Computed values

We ran r2SCAN+rVV10 on wurtzite Al0.75Sc0.25N doped with 16.7% Ga on the cation sites ((0001) film at 0% biaxial strain, one quasi-random Al28Sc12Ga8N48 cell) and found that its average effective coordination number of Al is 4.0, its mean bond distance of Al to its bonded neighbours is 1.901 Å, its average effective coordination number of Ga is 4.0, its mean bond distance of Ga to its bonded neighbours is 1.957 Å, its average effective coordination number of Sc is 4.0 and its mean bond distance of Sc to its bonded neighbours is 2.073 Å.
We ran LAK on r2SCAN geometries on an In atom (bonded to 6 O; 2.75 Å from the defect) at interstitial H (charge -1; as H on metal; nearest metals In at 1.9 Å, In at 2.0 Å, In at 2.8 Å, In at 2.8 Å and In at 3.3 Å) in amorphous form of In2O3 (remark: such values missed their lab check, which had only other elements; a learned potential made the glass; usually not the lowest form at this charge) and found that its ¹¹⁵In quadrupole coupling C_Q (eQV_zz/h) is -242 MHz.
When the etch step (*Si)2(*SiH)GeF + HF(g) → (*Si)2GeF2 + *SiH2 (HF breaking the Ge-Si dimer bond; Ge in place of the reacting Si atom) on silicon (100)-(2×1) with a single hydrogen on each dimer atom (1.18 nm² cell) is calculated with transition-state theory on HSE06-D3(BJ)//r2SCAN+rVV10 (remark: r2SCAN+rVV10 missed its lab check on barriers), the log10 of the gas-surface reaction rate per open site in s⁻¹ at 1 Torr and 25 °C, gas phase as the initial state is -16.7, the log10 of the gas-surface reaction rate per open site in s⁻¹ at 1 Torr and 250 °C, gas phase as the initial state is -8.2, the log10 of the gas-surface reaction rate per open site in s⁻¹ at 1 Torr and 600 °C, gas phase as the initial state is -3.5, the log10 of the kinetic constant in s⁻¹ for the adsorbed molecule passing over the barrier at 25 °C is -13.2, the log10 of the kinetic constant in s⁻¹ for the adsorbed molecule passing over the barrier at 250 °C is -2.1 and the log10 of the kinetic constant in s⁻¹ for the adsorbed molecule passing over the barrier at 600 °C is 3.8.
When a complex of an arsenic substitutional on silicon and a vacant oxygen site in quartz (silica) (space group P3221) (net spin 0 μB at charge +1 and 1 μB at charge 0, in a metastable form at charge 0) is calculated with DD-r2SCAN (remark: one vibration describes it poorly; such values missed their lab check), the Huang-Rhys parameter for charge state +1, from the relaxed geometry of charge state 0 is 85, the effective phonon energy at charge +1, +1/0 configuration coordinate is 34 meV, the effective phonon energy at charge 0, +1/0 configuration coordinate is 18 meV and the emission bandwidth at 0 K for hole capture by a center of charge 0 is 0.54 eV.
We ran HSE06 on r2SCAN geometries on an O atom (bonded to 1 In, 2 Ga and 1 Zn; 2.78 Å from the defect) at an O vacancy holding one H (charge -1; as H on metal; the missing O was bonded to 2 In, 1 Ga and 1 Zn; nearest metals Zn at 1.6 Å, Ga at 2.2 Å, In at 2.4 Å, Ga at 3.1 Å and In at 3.3 Å) in amorphous form of InGaZnO4 (remark: such values missed their lab check; a learned potential made the glass; metals trap two of the electrons, and in HSE06 such forms are almost never as stable as charge +1) and found that its oxygen-17 quadrupolar coupling C_Q is 2.64 MHz.
When the F + Br system (two neutral atoms in free space) (lowest electronic state found, relative to the separate atoms) is calculated with scalar-relativistic MP2 (remark: not checked against measurements), the interaction energy ΔE_int at 0.15 Å is 10464.0 eV, the interaction energy ΔE_int at 0.2 Å is 6060.2 eV, the interaction energy ΔE_int at 0.25 Å is 3889.0 eV, the interaction energy ΔE_int at 0.3 Å is 2562.0 eV, the interaction energy ΔE_int at 0.35 Å is 1739.9 eV and the interaction energy ΔE_int at 0.4 Å is 1218.4 eV.
When CN-precovered Ru(0001) (3.9 CN per nm²) with adsorbed CH2CNC (1.02 nm² cell) is calculated with RPBE//rev-vdW-DF2 (remark: the same calculation in rev-vdW-DF2 missed its lab check on clean surfaces; the layer rearranges into a higher form than its reference, and a lower one may exist), the energy of formation from CH4(g), NH3(g) and H2(g) is 5.87 eV and the change in adsorption energy relative to the clean surface (positive = weaker binding) is 0.69 eV.
We ran r2SCAN+rVV10 on a (001) superlattice of rock-salt SrO and BaO (1 and 1 cation planes in turn, stress-free) (remark: not checked against measurements) and found that its energy relative to 0.5 rock-salt SrO + 0.5 rock-salt BaO is 106.5 meV per formula unit.
When gaseous GeMe3(NCO) (name: (isocyanato)trimethylgermane) is calculated with r2SCAN-D4//ωB97X-D3(BJ) (remark: not checked against measurements; the ion is at best metastable; a dipole-bound anion wouldn't show in this basis), the adiabatic electron affinity is -0.60 eV.
We ran DFT-r2SCAN on Zr-doped ZnO (P63mc, 2.08% of Zn sites substituted, 8.8×10²⁰ cm⁻³) (periodic array of neutral dopants, at the undoped r2SCAN lattice, no spin-orbit coupling) (remark: not checked against measurements) and found that its Fermi-surface band velocity as a fraction of the undoped band's, corrected for folding by the dopant superlattice is 0.99, its unfolded-band spectral weight at kF is 97 %, its contribution of zirconium orbitals to the band on the Fermi surface (FS) is 0.9 % and its replaced-atom character of the undoped band at the Fermi surface is 0.9 %.
We ran PBEsol on rescaled r2SCAN geometries on a free-standing 3.08 nm thick (10-10) film of MoP (space group P-6m2) (22 atomic layers, unlike faces with the top one P-terminated, 300 K, current along [1-210]) (remark: not checked against measurements) and found that its ballistic conductance per width G/W at -0.2 eV relative to the Fermi level is 24.4 G₀/nm, its ballistic conductance per width G/W at -0.1 eV relative to the Fermi level is 22.4 G₀/nm, its ballistic conductance per width G/W at +0.1 eV relative to the Fermi level is 22.1 G₀/nm and its ballistic conductance per width G/W at +0.2 eV relative to the Fermi level is 22.2 G₀/nm.
When the (101) surface of NbAl3 (space group I4/mmm) (outer planes as cut: Nb/Al/Al/Al at depths of 0.0/0.9/1.8/2.6 Å, axes: 3.8 × 3.8 × 8.6 Å) is calculated with r2SCAN+rVV10//rev-vdW-DF2 (remark: not checked against measurements), the surface energy γ (at mid-range chemical potentials) is 3.53 J/m².
We ran r2SCAN+rVV10//rev-vdW-DF2 on the surface reaction HN(CH3)2_ads → N(CH3)2_ads + H_ads on single-crystal Mo(321) (remark: not checked against measurements) and found that its ΔrE for separately adsorbed species is -1.34 eV.
We ran rev-vdW-DF2 on N(CH3)3 adsorbed on Ir(111) and found that its change in zero-point energy upon adsorption is 0.07 eV, its total net Bader charge summed over the adsorbate atoms is 0.20 e, its work function change upon adsorption at one adsorbate per 1.03 nm² is -1.34 eV and its highest harmonic wavenumber of the adsorbate is 3000 cm-1.
When the reaction Sc* + 3 F* + 3 HCl(g) → Sc vacancy + ScCl3(g) + 3 HF(g) at a top Sc atom (originally bonded to 6 F) on sixfold-coordinated site on ScF3(100) (1.62 nm² cell) is calculated with HSE06-D3(BJ)//r2SCAN+rVV10 (remark: r2SCAN+rVV10 missed its lab check on which materials etch; includes a rearrangement of the surface; the vacancy's form may be peculiar to r2SCAN+rVV10), the overall reaction energy per removed atom is 5.30 eV.
We ran DFT-r2SCAN on an O atom (bonded to 2 In and 1 Ga; 2.92 Å from the defect) at interstitial H (charge +1; as a hydroxyl; nearest metals In at 2.4 Å, In at 2.5 Å, Ga at 2.6 Å, In at 2.8 Å and In at 3.0 Å) in non-crystalline In–Ga–Zn oxide with [In]:[Ga]:[Zn] = 2:1:1 (remark: such values missed their lab check; a learned potential made the glass) and found that its oxygen-17 quadrupolar coupling C_Q is 3.83 MHz and its η (EFG) is 0.86.